Calculated properties

According to r²SCAN, the LiLaTe₂ (0001) surface (space group R-3m) has a surface energy γ of 0.2 J/m².